Ga2O3 (C2/m), β-gallia-type structure, axes b < c < a, β = 104°, in compression along [001], other stresses relaxed by r2SCAN -> σ_true (compression positive) at compressive strain ε = 0.8% 1.88 GPa, σ_true (compression positive) at compressive strain ε = 2% 4.76 GPa, σ_true (compression positive) at compressive strain ε = 4% 9.62 GPa, σ_true (compression positive) at compressive strain ε = 6% 14.6 GPa, σ_true (compression positive) at compressive strain ε = 8% 20.0 GPa, σ_true (compression positive) at compressive strain ε = 10% 25.3 GPa
tungsten carbide (P-6m2), WC-type structure, in compression along [2-1-10], other stresses relaxed by RPBE -> σ_true (compression positive) at compressive strain ε = 12% 111.4 GPa, σ_true (compression positive) at compressive strain ε = 14% 139.1 GPa, σ_true (compression positive) at compressive strain ε = 16% 168.2 GPa, σ_true (compression positive) at compressive strain ε = 18% 192.0 GPa, σ_true (compression positive) at compressive strain ε = 20% 205.4 GPa